DFT results

Task: estimate the DFT (r2SCAN) result for YTiGa in P4/nmm.
Answer: reflectance (450 nm) 47 %, reflectance (550 nm) 52 %, reflectance (633 nm) 53 % and reflectance (650 nm) 53 %

Q: What does r2SCAN+U give for CeFe2TiO6 in No. 14?
A: The mean Bader basin volume (Ce) is 15.4 Å³, the mean Bader basin volume (Fe) is 10.1 Å³, the mean Bader basin volume (Ti) is 6.8 Å³ and the mean Bader basin volume (O) is 12.2 Å³.

Q: What does DFT (r2SCAN) give for Li6CuF12 in No. 148?
A: The magnetisation is 0.062 T and the spin polarisation at Fermi level is -100 %.

Q: What does r2SCAN+U give for Sr2NpPuO6 in No. 14?
A: The magnetisation is 0.52 T.

Q: What does r2SCAN+rVV10 give for Tl6WCl12 in No. 148?
A: The nearest neighbours (W–Cl) is 2.31 Å and the nearest neighbours (Tl–Cl) is 2.90 Å.

Q: What does DFT (r2SCAN) give for Sr2Cu3Au in No. 69?
A: The interband ε2 (0.5 eV) is 43, the interband ε2 (0.75 eV) is 25, the interband ε2 (1 eV) is 9.6, the interband ε2 (1.25 eV) is 10, the interband ε2 (1.5 eV) is 15 and the interband ε2 (2 eV) is 10.

Task: estimate the r2SCAN+rVV10 result for Rb2AgAuCl6 in No. 139.
Answer: calculated least direct gap 0.47 eV and calculated band gap with spin-orbit coupling 0.34 eV

Task: estimate the r2SCAN+U+rVV10 result for RbMnNpBr6 in No. 163.
Answer: energy above hull 61 meV/atom, density 4.34 g/cm³ and formation energy with spin-orbit coupling -1.656 eV/atom

Q: What does r2SCAN+U give for Ni2Si(P2O7)2 in C2/c?
A: The distance to the next valence band of its spin is 0.03 eV.

Task: estimate the DFT (r2SCAN) result for YPd4Au in No. 216.
Answer: reflectance (450 nm) 62 %, reflectance (550 nm) 57 %, reflectance (633 nm) 59 % and reflectance (650 nm) 59 %

Q: What does r2SCAN+U shifted to the HSE06 gap give for YAc2MoO6 in No. 14?
A: The refractive index at long wavelengths is 2.17, the electronic permittivity is 4.69, the refractive index at 589 nm is 2.23, the birefringence at long wavelengths is 0.021, the birefringence at 589 nm is 0.022 and the Abbe number is 24.

Task: estimate the DFT (r2SCAN) result for LaZr2Rh2 in No. 139.
Answer: volume 22.7 Å³ per atom